Computed values

With r2SCAN+U, we obtain for Ce2RbCl6 (#15) a Rb-site Vzz of -4.57 ×10²¹ V/m², a ηQ(Rb) of 0.33, an abs(CQ) for Rb of 14.8 MHz and a frequency of the uppermost Rb NQR line of 7.52 MHz.